First-principles data

orthorhombic manganese disulfide (Pnnm)
functional: r²SCAN
interband ε2 (3 eV): 8.7
interband ε2 (5 eV): 5.3

monoclinic Ni<sub>3</sub>Ru<sub>2</sub>Ir<sub>4</sub> (C2/m)
functional: r²SCAN
interband ε2 (3 eV): 20
interband ε2 (5 eV): 6.4

tetragonal VMo<sub>2</sub>Si (P4<sub>2</sub>/mmc)
functional: r²SCAN
interband ε2 (3 eV): 25
interband ε2 (5 eV): 11

hexagonal La<sub>3</sub>TiBi<sub>5</sub> (P6<sub>3</sub>/mcm)
functional: r2SCAN+rVV10
interband ε2 (0.5 eV): 29
interband ε2 (0.75 eV): 35
interband ε2 (1 eV): 21
interband ε2 (1.25 eV): 20
interband ε2 (1.5 eV): 23
interband ε2 (2 eV): 18

cubic W<sub>6</sub>AlSi (Pm-3)
functional: r²SCAN
interband ε2 (0.5 eV): 41
interband ε2 (0.75 eV): 45
interband ε2 (1 eV): 37
interband ε2 (1.25 eV): 20
interband ε2 (1.5 eV): 19
interband ε2 (2 eV): 27

tetragonal Y<sub>2</sub>TiPt<sub>3</sub>Al<sub>4</sub> (P-4m2)
functional: r²SCAN
interband ε2 (3 eV): 9.0
interband ε2 (5 eV): 7.3

orthorhombic ScHf<sub>3</sub>Ir<sub>4</sub> (Pmmm)
functional: r²SCAN
interband ε2 (3 eV): 14
interband ε2 (5 eV): 15

tetragonal TiNbCu (P4/nmm)
functional: r²SCAN
interband ε2 (3 eV): 16
interband ε2 (5 eV): 12

monoclinic Hf<sub>3</sub>Zn<sub>2</sub>Al<sub>4</sub> (C2/m)
functional: r²SCAN
interband ε2 (0.5 eV): 28
interband ε2 (0.75 eV): 23
interband ε2 (1 eV): 22
interband ε2 (1.25 eV): 21
interband ε2 (1.5 eV): 20
interband ε2 (2 eV): 18

Pd2Pt6Ga (P42/mnm)
functional: r²SCAN
interband ε2 (0.5 eV): 158
interband ε2 (0.75 eV): 76
interband ε2 (1 eV): 48
interband ε2 (1.25 eV): 36
interband ε2 (1.5 eV): 29
interband ε2 (2 eV): 20

cubic dysprosium antimonide (Fm-3m)
functional: r2SCAN+rVV10
interband ε2 (3 eV): 11
interband ε2 (5 eV): 12

Fe2Pt3Zn (P4/mmm)
functional: r²SCAN
interband ε2 (0.5 eV): 20
interband ε2 (0.75 eV): 17
interband ε2 (1 eV): 25
interband ε2 (1.25 eV): 23
interband ε2 (1.5 eV): 22
interband ε2 (2 eV): 25